Calculated properties

amorphous In-Ga-Zn-O (In:Ga:Zn = 10:1:1), In atom (bonded to 5 O at 2.02 to 2.17 Å), melt-quench model no. 5, without defects by LAK on r2SCAN geometries (remark: such values missed their lab check, which had only other elements; a learned potential made the glass) → ¹¹⁵In quadrupole coupling C_Q (eQV_zz/h) -248 MHz
a-InGaO (In:Ga = 2:1), In atom (bonded to 5 O and 1 H; to 7 O without the defect; 2.44 Å from the defect) at an O vacancy holding one H (charge +1; as H on metal; the missing O was bonded to 1 In and 2 Ga; nearest metals Ga at 1.9 Å, Ga at 2.5 Å, In at 2.6 Å, In at 2.9 Å and Ga at 3.6 Å) by HSE06 on r2SCAN geometries (remark: such values missed their lab check, which had only other elements; a learned potential made the glass) → ¹¹⁵In quadrupole coupling C_Q (eQV_zz/h) 264 MHz
a-InGaO (In:Ga = 1:2), In atom (bonded to 6 O at 2.12 to 2.38 Å), melt-quench model no. 3, without defects by r2SCAN with semicore states (remark: such values missed their lab check, which had only other elements; a learned potential made the glass; the sign means little, as η is near 1) → ¹¹⁵In quadrupole coupling C_Q (eQV_zz/h) 150 MHz
amorphous In-Zn oxide (In:Zn = 2:1), In atom (neighbours O at 2.11, 2.13, 2.21, 2.25, 2.28 and 2.28 Å; nearest metal In at 3.26 Å; 2.57 Å from the defect) at interstitial H (charge +1; as a hydroxyl; nearest metals Zn at 2.5 Å, In at 2.6 Å, In at 2.6 Å, Zn at 2.7 Å and In at 2.8 Å) by r2SCAN (remark: such values missed their lab check, which had only other elements; a learned potential made the glass) → ¹¹⁵In quadrupole coupling C_Q (eQV_zz/h) 123 MHz, electric field gradient asymmetry parameter 0.32
InGaZnO4 quenched into the amorphous state at 3 K ps⁻¹, In atom (bonded to 6 O at 2.09 to 2.47 Å), melt-quench model no. 6, without defects by LAK on r2SCAN geometries (remark: such values missed their lab check, which had only other elements; a learned potential made the glass) → ¹¹⁵In quadrupole coupling C_Q (eQV_zz/h) -149 MHz
In2O3 in the amorphous phase, In atom (bonded to 5 O at 2.08 to 2.23 Å), melt-quench model no. 7, without defects by r2SCAN with semicore states (remark: such values missed their lab check, which had only other elements; a learned potential made the glass) → ¹¹⁵In quadrupole coupling C_Q (eQV_zz/h) 304 MHz
a-InGaO (In:Ga = 3:1), In atom (bonded to 5 O; 2.03 Å from the defect) at an O vacancy (charge +2; the missing O was bonded to 3 In and 1 Ga; nearest metals In at 2.0 Å, In at 2.0 Å, Ga at 2.2 Å, In at 2.6 Å and Ga at 3.7 Å) by LAK on r2SCAN geometries (remark: such values missed their lab check, which had only other elements; a learned potential made the glass) → ¹¹⁵In quadrupole coupling C_Q (eQV_zz/h) -169 MHz
amorphous In-Ga-Zn-O (In:Ga:Zn = 1:2:1), In atom (bonded to 5 O; 3.64 Å from the defect) at an O vacancy (charge +2; the missing O was bonded to 2 In and 1 Ga; nearest metals Ga at 2.4 Å, In at 2.4 Å, In at 2.4 Å, Zn at 3.0 Å and In at 3.6 Å) by r2SCAN (remark: such values missed their lab check, which had only other elements; a learned potential made the glass) → ¹¹⁵In quadrupole coupling C_Q (eQV_zz/h) -183 MHz, electric field gradient asymmetry parameter 0.24
amorphous In-Ga-Zn oxide (In:Ga:Zn = 3:1:1), In atom (bonded to 5 O; 3.64 Å from the defect) at an O vacancy with one H 3.6 Å away (charge -1; as H on metal; the missing O was bonded to 2 In and 1 Zn; the metals nearest to the vacant site are In at 1.6 Å, In at 2.1 Å, In at 2.2 Å, Zn at 2.6 Å and Zn at 3.1 Å) by r2SCAN (remark: such values missed their lab check, which had only other elements; a learned potential made the glass; it may ionize in a larger cell; metals trap two of the electrons, and in HSE06 such forms are almost never as stable as charge +1) → ¹¹⁵In quadrupole coupling C_Q (eQV_zz/h) 185 MHz, electric field gradient asymmetry parameter 0.50
a-InZnO (In:Zn = 5:1), In atom (bonded to 6 O at 2.04 to 2.49 Å), melt-quench model no. 7, without defects by LAK on r2SCAN geometries (remark: such values missed their lab check, which had only other elements; a learned potential made the glass) → ¹¹⁵In quadrupole coupling C_Q (eQV_zz/h) -290 MHz
a-InZnO (In:Zn = 1:1), In atom (bonded to 6 O; 2.50 Å from the defect) at an O vacancy with one H 4.1 Å away (charge -1; as H on metal; the missing O was bonded to 2 In and 2 Zn; the metals nearest to the vacant site are Zn at 1.6 Å, In at 1.8 Å, In at 2.5 Å, In at 3.1 Å and Zn at 3.3 Å) by HSE06 on r2SCAN geometries (remark: such values missed their lab check, which had only other elements; a learned potential made the glass; metals trap two of the electrons, and in HSE06 such forms are almost never as stable as charge +1) → ¹¹⁵In quadrupole coupling C_Q (eQV_zz/h) 121 MHz
amorphous In-Ga-Zn oxide (In:Ga:Zn = 4:1:1), In atom (bonded to 6 O; 3.28 Å from the defect) at an O vacancy with one H 3.5 Å away (charge -1; as H on metal; the missing O was bonded to 2 In and 1 Ga; the metals nearest to the vacant site are In at 1.7 Å, In at 1.8 Å, In at 2.1 Å, In at 3.0 Å and In at 3.6 Å) by HSE06 on r2SCAN geometries (remark: such values missed their lab check, which had only other elements; a learned potential made the glass; it may ionize in a larger cell; metals trap two of the electrons, and in HSE06 such forms are almost never as stable as charge +1; the sign means little, as η is near 1) → ¹¹⁵In quadrupole coupling C_Q (eQV_zz/h) 226 MHz
a-InZnO (In:Zn = 1:2), In atom (bonded to 4 O; to 6 O without the defect; 2.66 Å from the defect) at an O vacancy with two H 4.3 Å away (charge 0; as two H on metals; the missing O was bonded to 4 In; the metals nearest to the vacant site are In at 2.2 Å, In at 2.7 Å, In at 2.7 Å, In at 2.9 Å and Zn at 3.0 Å) by HSE06 on r2SCAN geometries (remark: such values missed their lab check, which had only other elements; a learned potential made the glass; includes a lasting rearrangement of the glass) → ¹¹⁵In quadrupole coupling C_Q (eQV_zz/h) 235 MHz
amorphous In-Ga-Zn-O (In:Ga:Zn = 2:3:1), In atom (bonded to 6 O; to 5 O without the defect; 2.66 Å from the defect) at interstitial H (charge +1; as a hydroxyl; nearest metals Ga at 2.6 Å, In at 2.7 Å, In at 2.7 Å, Zn at 3.2 Å and Ga at 3.2 Å) by HSE06 on r2SCAN geometries (remark: such values missed their lab check, which had only other elements; a learned potential made the glass; includes a lasting rearrangement of the glass) → ¹¹⁵In quadrupole coupling C_Q (eQV_zz/h) -293 MHz
amorphous In-Ga-Zn oxide (In:Ga:Zn = 3:2:1), In atom (bonded to 6 O; 3.56 Å from the defect) at interstitial H (charge +1; as a hydroxyl; nearest metals In at 2.4 Å, In at 2.6 Å, Ga at 3.0 Å, In at 3.1 Å and In at 3.3 Å) by r2SCAN (remark: such values missed their lab check, which had only other elements; a learned potential made the glass) → ¹¹⁵In quadrupole coupling C_Q (eQV_zz/h) -207 MHz, electric field gradient asymmetry parameter 0.23
amorphous In-Ga oxide (In:Ga = 1:1), In atom (bonded to 5 O and 1 H; to 6 O without the defect; 1.97 Å from the defect) at an O vacancy holding one H (charge -1; as H on metal; the missing O was bonded to 4 In; nearest metals In at 2.0 Å, In at 2.1 Å, In at 2.3 Å, In at 2.4 Å and In at 3.8 Å) by LAK on r2SCAN geometries (remark: such values missed their lab check, which had only other elements; a learned potential made the glass; it may ionize in a larger cell; metals trap two of the electrons, and in HSE06 such forms are almost never as stable as charge +1) → ¹¹⁵In quadrupole coupling C_Q (eQV_zz/h) -248 MHz